Simulation summary

formula & space group & theory & remark & energy of mixing from NaLaHf2O6 and NaLaSn2O6 in the I-42m structure [meV/atom] \\
\hline
NaLaHfSnO$_6$ & I-4 & PBEsol & doubtful: the cell and its end members may not have kept one structure & -11.91 \\